DFT results

HSE06 on r2SCAN geometries gives a Zn atom (neighbours O at 1.82, 1.89 and 1.95 Å; nearest metal Zn at 2.68 Å; 3.0 Å from the defect) at an O vacancy (charge +2; the missing O was bonded to 2 In and 2 Zn; nearest metals Zn at 2.0 Å, In at 2.4 Å, In at 2.4 Å, Zn at 3.0 Å and Ga at 3.4 Å) in a-InGaZnO (In:Ga:Zn = 1:1:2) (remark: such values missed their lab check; a learned potential made the glass; includes a lasting rearrangement of the glass) a quadrupole coupling C_Q of ⁶⁷Zn of 55.1 MHz and a field-gradient asymmetry η of 0.52. LAK on r2SCAN geometries gives a Zn atom (bonded to 4 O; to 5 O without the defect; 2.11 Å from the defect) at interstitial H (charge -1; as a hydroxyl; nearest metals Zn at 2.1 Å, Zn at 2.3 Å, Ga at 2.3 Å, In at 2.7 Å and In at 3.0 Å) in a-InGaZnO (In:Ga:Zn = 2:1:1) (remark: such values missed their lab check; a learned potential made the glass; it may ionize in a larger cell; metals trap two of the electrons, and in HSE06 such forms are almost never as stable as charge +1) a quadrupole coupling C_Q of ⁶⁷Zn of 22.3 MHz. HSE06 on r2SCAN geometries predicts that a Zn atom (bonded to 4 O; 3.65 Å from the defect) at an O vacancy (charge +2; the missing O was bonded to 2 In, 1 Ga and 1 Zn; nearest metals In at 2.0 Å, Zn at 2.3 Å, Ga at 2.3 Å, In at 2.7 Å and In at 3.4 Å) in amorphous In-Ga-Zn oxide (In:Ga:Zn = 4:2:3) (remark: such values missed their lab check; a learned potential made the glass; the structure isn't a minimum in HSE06) has a quadrupole coupling C_Q of ⁶⁷Zn of 30.8 MHz. HSE06 on r2SCAN geometries gives a Zn atom (bonded to 4 O at 1.91 to 2.03 Å) in amorphous InGaZnO4 of low density (5.24 g/cm³) (defect-free, quenched sample 2) (remark: such values missed their lab check; a learned potential made the glass) a quadrupole coupling C_Q of ⁶⁷Zn of 20.2 MHz. HSE06 on r2SCAN geometries predicts that a Zn atom (bonded to 5 O; 3.73 Å from the defect) at interstitial H (charge -1; as H on metal; nearest metals Ga at 1.7 Å, Zn at 1.7 Å, In at 3.0 Å, Ga at 3.0 Å and In at 3.2 Å) in a-InGaZnO (In:Ga:Zn = 2:2:1) (remark: such values missed their lab check; a learned potential made the glass; usually not the lowest form at this charge; includes a lasting rearrangement of the glass) has a quadrupole coupling C_Q of ⁶⁷Zn of 30.5 MHz. DFT (r2SCAN) gives a Zn atom (bonded to 4 O; 3.55 Å from the defect) at an O vacancy holding one H (charge +1; as H on metal; the missing O was bonded to 1 In, 1 Ga and 1 Zn; nearest metals Ga at 2.0 Å, Zn at 2.3 Å, In at 2.7 Å, Zn at 3.3 Å and Zn at 3.5 Å) in a-InGaZnO (In:Ga:Zn = 1:3:6) (remark: such values missed their lab check; a learned potential made the glass; includes a lasting rearrangement of the glass) a quadrupole coupling C_Q of ⁶⁷Zn of -14.6 MHz and a field-gradient asymmetry η of 0.74. LAK on r2SCAN geometries predicts that a Zn atom (bonded to 4 O; 3.35 Å from the defect) (the lower in coupling of 2 such) at an O vacancy (charge +2; the missing O was bonded to 1 In and 3 Zn; nearest metals Zn at 1.7 Å, In at 2.0 Å, Zn at 2.6 Å, Zn at 3.1 Å and Zn at 3.2 Å) in amorphous ternary oxide containing indium and zinc in a mole ratio of 1 to 3 (remark: such values missed their lab check; a learned potential made the glass) has a quadrupole coupling C_Q of ⁶⁷Zn of 16.1 MHz. LAK on r2SCAN geometries predicts that a Zn atom (bonded to 5 O; to 4 O without the defect; 3.39 Å from the defect) at an O vacancy (charge +2; the missing O was bonded to 3 In and 1 Zn; nearest metals In at 2.4 Å, In at 2.6 Å, Zn at 2.6 Å, In at 2.7 Å and In at 3.3 Å) in a-InGaZnO (In:Ga:Zn = 4:1:1) (remark: such values missed their lab check; a learned potential made the glass) has a quadrupole coupling C_Q of ⁶⁷Zn of -18.1 MHz. LAK on r2SCAN geometries gives a Zn atom (bonded to 4 O; 3.07 Å from the defect) at an O vacancy holding one H (charge +1; as H on metal; the missing O was bonded to 1 In and 3 Zn; nearest metals Zn at 1.9 Å, Zn at 2.0 Å, In at 2.4 Å, Zn at 2.8 Å and Zn at 3.1 Å) in amorphous ternary oxide containing indium and zinc in a mole ratio of 1 to 5 (remark: such values missed their lab check; a learned potential made the glass) a quadrupole coupling C_Q of ⁶⁷Zn of 19.7 MHz. HSE06 on r2SCAN geometries gives a Zn atom (bonded to 4 O; 3.96 Å from the defect) at an O vacancy (charge 0; the missing O was bonded to 1 In, 1 Ga and 2 Zn; nearest metals Ga at 1.4 Å, Zn at 1.4 Å, In at 2.5 Å, Zn at 2.7 Å and Zn at 3.4 Å) in amorphous In-Ga-Zn oxide (In:Ga:Zn = 1:3:2) (remark: such values missed their lab check; a learned potential made the glass) a quadrupole coupling C_Q of ⁶⁷Zn of 21.6 MHz. LAK on r2SCAN geometries gives a Zn atom (bonded to 4 O; 3.66 Å from the defect) at an O vacancy (charge 0; the missing O was bonded to 3 In and 1 Ga; nearest metals In at 2.0 Å, In at 2.1 Å, In at 2.3 Å, Ga at 2.6 Å and In at 3.5 Å) in a-InGaZnO (In:Ga:Zn = 5:1:3) (remark: such values missed their lab check; a learned potential made the glass; it may ionize in a larger cell) a quadrupole coupling C_Q of ⁶⁷Zn of -22.1 MHz. HSE06 on r2SCAN geometries gives a Zn atom (bonded to 4 O; 2.51 Å from the defect) at interstitial H (charge +1; as a hydroxyl; nearest metals Zn at 2.5 Å, In at 2.6 Å, In at 2.7 Å, In at 3.1 Å and Ga at 3.2 Å) in a-InGaZnO (In:Ga:Zn = 5:1:6) (remark: such values missed their lab check; a learned potential made the glass) a quadrupole coupling C_Q of ⁶⁷Zn of 26.9 MHz.